Computed values

Within optB88-vdW//rev-vdW-DF2, Ti(CH3CH(CH3)O)3(CH3C(CH3)O) adsorbed on Si/Ti-terminated C54-TiSi2(131) (axes a < b < c) (remark: the same calculation in rev-vdW-DF2 missed its lab check) is found to have a ΔE_form (ref. Ti(s), CH4(g), H2O(g), H2(g)) of 0.27 eV.

substitutional F on the O site in amorphous In-Zn-O (In:Zn = 1:2) (at an O site originally bonded to Zn at 2.02 Å, In at 2.09 Å, In at 2.13 Å, Zn at 2.22 Å, Fermi level at the conduction band minimum, against ½F2 and ½O2) was studied in HSE06 (relaxed in HSE06) (remark: a learned potential made the glass; not checked against measurements; one site in one model; may include the glass's own relaxation), where its E^f (q = +1) equals -0.65 eV.

Within optB88-vdW//rev-vdW-DF2, CH3C(CH)O on N/Ti-terminated TiN(100) (remark: the same calculation in rev-vdW-DF2 missed its lab check) is found to have a formation energy relative to CH4(g), H2O(g) and H2(g) of 2.29 eV.

cyclo-C(C)CCHCHCH_ads at the Rh(111) surface was studied in RPBE//rev-vdW-DF2 (remark: the same calculation in rev-vdW-DF2 missed its lab check), where its energy of formation from CH4(g) and H2(g) equals 8.72 eV.

Within RPBE//rev-vdW-DF2, CCHCHC(CC)CC adsorbed on the Ru (10-11) facet (remark: the same calculation in rev-vdW-DF2 missed its lab check) is found to have an energy of formation from CH4(g) and H2(g) of 11.01 eV.

interstitial O2 in amorphous Ga-Zn-O (Ga:Zn = 1:5) (at a site beside a void where it rests at charge 0 as a triplet O2 molecule, with O bonded to Zn at 2.29 Å, and O bonded to Zn at 2.44 Å, Fermi level at the conduction band minimum, against O2 gas) was studied in DD-PBE0 (remark: a learned potential made the glass; not checked against measurements, and a related check on crystals missed; without dispersion; one site in one model; includes a lasting rearrangement of the glass), where its E^f (q = -2) equals -1.11 eV.

Within DD-PBE0, interstitial O in amorphous In-Ga-Zn-O with an In:Ga:Zn atomic ratio of 3:1:1 (at a site where it rests at charge 0 as a peroxide ion, with O bonded to In at 2.23 Å, In at 2.26 Å, and O bonded to In at 2.08 Å, Ga at 2.14 Å, Fermi level at the conduction band minimum, against ½O2) (remark: a learned potential made the glass; not checked against measurements, and a related check on crystals missed; one site in one model) is found to have an E^f (q = 0) of 0.51 eV and an E^f (q = -2) of -0.61 eV.

Within HSE06, amorphous indium zinc oxide (In:Zn = 2:1 in atomic ratio) with interstitial hydrogen (mean over 11 sites with 2 In around the site, Fermi level at the conduction band minimum, against ½H2) (remark: a learned potential made the glass; not checked against measurements; some of its traps are shallow in r2SCAN, and may ionise in a larger cell) is found to have a q = -1 formation energy (hydride-only data for q = -1) of 1.30 eV.